compound & symmetry & system & theory & remark & result \\
\hline
gas-phase oxidative addition Pt(acac)2 + CH4 → PtH(acac)2(CH3) & - & acac: acetylacetonate & PBE0-D3(BJ)//ωB97X-D3(BJ) & the same calculation in ωB97M-V missed its lab check on transition metals' reaction enthalpies & ΔH$_{rxn}$ at 298 K 61.1 kJ mol⁻¹ \\
o-hafnium oxide & Pca2$_1$, #29 & oxygen interstitial, μ$_{tot}$(q = -1) = 1 μB, μ$_{tot}$(q = -2) = 0 μB & DD-r2SCAN & one charge is never the lowest (negative U) & (-1/-2) CTL above the VBM 2.26 eV; (-1/-2) CTL below the CBM 4.62 eV \\